Simulation summary

| formula | case | method | remark | log_10 k(300 °C) for barrier crossing by the adsorbed reactant (k in s⁻¹) | log_10 k(400 °C) for barrier crossing by the adsorbed reactant (k in s⁻¹) |
|---|---|---|---|---|---|
| amorphous HfO2 with 6.7 OH per nm² | reaction O-AlCl2* + H2O → O-AlCl(OH)* + HCl (co-reactant's ligand exchange; following O-H* + AlCl3 → O-AlCl2* + HCl; the grafted Al is bonded to one O and one OH of the surface), 1.19 nm² cell | transition-state theory on HSE06-D3(BJ)//r2SCAN+rVV10 | r2SCAN+rVV10 missed its lab check on barriers; a lower path may exist; one patch of a glass that a learned potential made; the barrier may be largely the molecule's release from another site; the products lie above the transition state | 3.8 | 5.2 |